PBEsol gives SrCa₂Ga [#123] a lowest zone-center optical phonon frequency (negative if imaginary) of 58.46 cm⁻¹.
MACE-MPA-0 (machine-learned potential) gives Co₈Au [#139] a lowest zone-center optical phonon frequency (negative if imaginary) of 103.5 cm⁻¹.